formula, case, theory, remark, q_Bader(molecule) [e], molecular bond distance d_mol [angstrom], maximum atomic displacement of the glass [angstrom], E_strain (glass) [eV]
a-Ta2O5, "one N2 molecule, transition state at a single cell's bottleneck: centre to nearest atom of the empty glass 1.48 Å, ring composition 6 Ta and 6 O, shortest guest–glass separation N···O 2.38 Å", r²SCAN+rVV10, a learned potential made the glass; bonds of the glass change; a lower path may be missing, -0.07, 1.120, 1.12, 1.33